Computed values

According to r2SCAN, ordered NbAs<sub>0.25</sub>P<sub>0.75</sub> in C2, no. 5 has a formation energy of -1.02 eV per atom.
At the PBE level, FeHfTi<sub>2</sub> in P4/mmm, no. 123 shows a density of states within about 0.2 eV of the Fermi level of 1.029 states/eV per atom and a mean Fermi velocity of 3.064 10⁵ m/s.
According to LDA, a sheet of TiS2 in P-3m1 (1 layer) (remark: doubtful) has a density of states within about 0.2 eV of the Fermi level of 0.174 states/eV per atom.
According to PBEsol, a (100)-oriented GaNi<sub>2</sub>Sb surface in Pmn2<sub>1</sub>, no. 31 (5.5 Å thick layer) has a work function of 4.74 eV.